First-principles data

Calculations on the reaction Mo(cyclo[CCHCHCHCHCH])(C6H6)* → Mo(C6H6)* + cyclo[CCHCHCHCHCH]* on Mo(110) with rev-vdW-DF2 (remark: the saddle has no imaginary mode on a rigid slab) yield a breaking Mo-C bond distance at the TS of 2.83 Å, a net QTAIM charge on the adsorbate in the transition state of -1.93 e and a ZPE correction to E_a,fwd of -0.01 eV.